tetragonal KLaTiRuO₆ in P4mm, #99, 1:1 superlattice by MACE-MPA-0 (machine-learned potential) → incompressibility 172 GPa
NaLiTaNbO6 in R3, 1 + 1 superlattice by SevenNet-0 (machine-learned potential) → incompressibility 97 GPa
tetragonal CdMgO₂ in P4̄m2, #115 by MACE-MPA-0 (machine-learned potential) → incompressibility 96 GPa
hexagonal HfTiCN in P6̄m2, #187, 2:2 superlattice by MACE-MPA-0 (machine-learned potential) → incompressibility 238 GPa
orthorhombic Si₆GeCSn₄ in Pmn2₁, #31, 2:2 superlattice by PET-OMAD-S (machine-learned potential) → incompressibility 69 GPa
MnFeCoNi2 in Pc, 2 + 2 superlattice by MACE-MPA-0 (machine-learned potential) → incompressibility 155 GPa
trigonal NaLiTi₄O₆ in P3̄m1, #164, 1:1 superlattice by SevenNet-l3i5 (machine-learned potential) → incompressibility 126 GPa
trigonal Cd₂MnNiS₄ in P3m1, #156, 1:1 superlattice by SevenNet-0 (machine-learned potential) → incompressibility 51 GPa
AlInGa4P6 in P3m1, 1 + 1 superlattice by MACE-MPA-0 (machine-learned potential) → incompressibility 79 GPa
Ag2Li4BiSb in P4/mmm, 1 + 1 superlattice by PET-MAD-S 1.6 (machine-learned potential) → incompressibility 38 GPa
ZrTaGe2Si2 in P2, 2 + 2 superlattice by PET-MAD-S 1.6 (machine-learned potential) → incompressibility 133 GPa
Ti2Ta2CN in Cmm2, 2 + 2 superlattice by PET-OMat-S (machine-learned potential) → incompressibility 220 GPa
monoclinic CsLuSeS in P2/m, #10, 1:1 superlattice by SevenNet-l3i5 (machine-learned potential) → incompressibility 39 GPa
orthorhombic PdPtNi₂Zn₄ in Pmmm, #47, 1:1 superlattice by MACE-MPA-0 (machine-learned potential) → incompressibility 141 GPa
NiIr in Pmmm, 3 + 3 superlattice by PET-OMat-S (machine-learned potential) → incompressibility 259 GPa
Mn2Fe2Pt2CoNi in Pc, 2 + 2 superlattice by MACE-MPA-0 (machine-learned potential) → incompressibility 139 GPa